Calculations on Y$_2$RuPt$_3$Al$_4$ [No. 115] with r2SCAN yield an Y 4d electron count per atom (filled states) of 1.9, a DOS-weighted average of E − E$_F$ over occupied Y 4d states of -2.68 eV, a Ru 4d electron count per atom (filled states) of 7.6, a DOS-weighted average of E − E$_F$ over occupied Ru 4d states of -2.05 eV, a Pt 5d electron count per atom (filled states) of 9.0 and a DOS-weighted average of E − E$_F$ over occupied Pt 5d states of -4.08 eV. With r2SCAN, we obtain for Cu2AgZn2Ga2 [C2/m] a Ga 4s electron count per atom (filled states) of 1.4, a DOS-weighted average of E − E$_F$ over occupied Ga 4s states of -6.57 eV, a Ga 4p electron count per atom (filled states) of 2.7 and a DOS-weighted average of E − E$_F$ over occupied Ga 4p states of -4.13 eV.